{"compound": "B₇N₄P₃", "space_group": "Cm, #8", "system": "isolated sheet, 1L", "method": "rVV10", "formation energy [eV per atom]": -0.3}
{"compound": "MgPbSSe", "space_group": "P6̄m2, #187", "system": "phosphorus replacing sulfur (PS) (next to 6 Mg), 1/8 substitution", "method": "M08-SO", "remark": "doubtful", "calculated widest gap near the Fermi level [eV]": 2.036, "calculated gap between filled and empty levels [eV]": 2.036}